DFT results

KRbCu2O3 (#166) was studied in MACE-MPA-0 (machine-learned potential), where its C11 equals 79.92 GPa, its C12 equals 59.09 GPa, its C13 equals -11.51 GPa, its C33 equals 17.37 GPa and its C44 equals -0.04 GPa.
Within PET-OMat-S (machine-learned potential), AgCu2Ti2 (R3m) is found to have a C11 of 137.9 GPa, a C12 of 90.38 GPa, a C13 of 84.88 GPa, a C33 of 184.4 GPa and a C44 of 36.40 GPa.
Within DFT (LDA), Ge3Sb4 (P63/m) is found to have a C11 of 40.07 GPa, a C12 of 20.25 GPa, a C13 of 26.31 GPa, a C33 of 62.48 GPa and a C44 of 0.21 GPa.
Within SevenNet-0+D3(BJ) (machine-learned potential), NaLiBi2O6 (#155) is found to have a C11 of 177.8 GPa, a C12 of 80.53 GPa, a C13 of 65.42 GPa, a C33 of 123.9 GPa and a C44 of -323.6 GPa.
Sr3SnSe (#156) was studied in MACE-MPA-0 (machine-learned potential), where its C11 equals 11.65 GPa, its C12 equals 39.36 GPa, its C13 equals 2.80 GPa, its C33 equals 19.15 GPa and its C44 equals -45.50 GPa.
SrSnO2 (R3m) was studied in MACE-MPA-0 (machine-learned potential), where its C11 equals 84.48 GPa, its C12 equals 75.57 GPa, its C13 equals 37.80 GPa, its C33 equals 64.93 GPa and its C44 equals 28.73 GPa.
Within MACE-MPA-0 (machine-learned potential), Mo2CuCo (#156) is found to have a C11 of 18.10 GPa, a C12 of 379.1 GPa, a C13 of 113.0 GPa, a C33 of 273.2 GPa and a C44 of -683.8 GPa.
Within PET-OMAD-S (machine-learned potential), cubic Ag2O (#224) is found to have a C11 of 79.58 GPa, a C12 of 86.67 GPa and a C44 of -2.71 GPa.
Within PET-OMat-S (machine-learned potential), Pt2P (#225) (remark: doubtful: the cell is unstable against strain in DFT) is found to have a C11 of 81.17 GPa, a C12 of 236.3 GPa and a C44 of 28.42 GPa.
body-centered cubic Al was studied in MACE-MPA-0 (machine-learned potential) (remark: doubtful: the cell is unstable against strain in DFT), where its C11 equals 34.02 GPa, its C12 equals 85.34 GPa and its C44 equals 33.54 GPa.
Within SevenNet-l3i5 (machine-learned potential), In2AuSn (#156) is found to have a C11 of 34.92 GPa, a C12 of 35.80 GPa, a C13 of 39.59 GPa, a C33 of 57.29 GPa and a C44 of -1.29 GPa.
Mg3Ag2P2S (#123) was studied in PET-OMAD-S (machine-learned potential), where its C11 equals 119.4 GPa, its C12 equals 55.37 GPa, its C13 equals 57.68 GPa, its C33 equals 133.8 GPa and its C44 equals -8.65 GPa.
Li4CoF7 (#216) was studied in DFT-PBE (remark: doubtful: the cell is unstable against strain in DFT), where its C11 equals 32.17 GPa, its C12 equals 66.75 GPa and its C44 equals 25.70 GPa.
W (Fm-3m) was studied in rev-vdW-DF2 (remark: doubtful: the cell is unstable against strain in DFT), where its C11 equals 72.96 GPa, its C12 equals 416.3 GPa and its C44 equals -140.7 GPa.
Within PET-OMat-S (machine-learned potential), rock-salt VH (Fm-3m) (remark: doubtful: the cell is unstable against strain in DFT) is found to have a C11 of 162.4 GPa, a C12 of 193.1 GPa and a C44 of -30.89 GPa.
Within rev-vdW-DF2, CdSn3O4 (#99) (same cell size and shape as MgSn3O4) is found to have a C11 of 70.98 GPa, a C12 of 80.11 GPa, a C13 of 12.13 GPa, a C33 of 24.31 GPa and a C44 of -67.29 GPa.
NbO2 (#205) (same cell size and shape as RuO2) was studied in SevenNet-l3i5 (machine-learned potential), where its C11 equals 412.6 GPa, its C12 equals 405.0 GPa and its C44 equals -2.18 GPa.
Within SevenNet-l3i5 (machine-learned potential), AgCu2Al (#156) is found to have a C11 of 173.3 GPa, a C12 of 105.2 GPa, a C13 of 91.55 GPa, a C33 of 152.8 GPa and a C44 of 10.65 GPa.
Within PET-MAD-S 1.6 (machine-learned potential), Pt2CuPb (#225) is found to have a C11 of 84.27 GPa, a C12 of 161.3 GPa and a C44 of 3.76 GPa.
CeCdCuO4 (#107) was studied in SevenNet-0 (machine-learned potential), where its C11 equals 233.8 GPa, its C12 equals 146.6 GPa, its C13 equals 52.61 GPa, its C33 equals 162.6 GPa and its C44 equals -11.60 GPa.
MgAu2C2 (#164) was studied in PET-OMat-S (machine-learned potential), where its C11 equals 155.4 GPa, its C12 equals 140.7 GPa, its C13 equals 65.10 GPa, its C33 equals 140.9 GPa and its C44 equals 21.31 GPa.
Within RPBE, zinc blende PbSe (remark: doubtful: the cell is unstable against strain in DFT) is found to have a C11 of 33.09 GPa, a C12 of 28.53 GPa and a C44 of -3.71 GPa.
Sn3SSeTe (#156) (same cell size and shape as Pb3SSeTe) was studied in PET-OMat-S (machine-learned potential), where its C11 equals 52.67 GPa, its C12 equals 16.99 GPa, its C13 equals 13.69 GPa, its C33 equals 17.07 GPa and its C44 equals -15.12 GPa.
Within MACE-MPA-0 (machine-learned potential), B5NP2As2 (#160) is found to have a C11 of 207.6 GPa, a C12 of 231.2 GPa, a C13 of 105.9 GPa, a C33 of 370.8 GPa and a C44 of 71.46 GPa.